At the r2SCAN+rVV10 level, CoMnSe3 [Pmn21] (remark: the magnetic order is undecided) shows a largest atomic moment of 4.24 μB, a magnetisation of 0.11 T, a size of the spin polarisation at Fermi level of 88 % and a lead of parallel spins over the best other order of -96 meV per magnetic atom.
At the DFT-HSE06 level, YCuOSe [P4/nmm] shows a theoretical least direct gap of 2.43 eV. In the lab, it shows an optical gap of 2.58 eV (polycrystal, bulk sample).
At the r2SCAN+U level, Cu$_{5}$MgCo$_{12}$O$_{24}$ [I$\bar{4}$m2] shows a volume of 9.3 Å³ per atom.
At the r2SCAN+rVV10 level, LiV2S4 [F-43m] shows a density of 3.22 g/cm³, an energy above competing phases of 53 meV/atom and a cohesive energy of 4.60 eV/atom.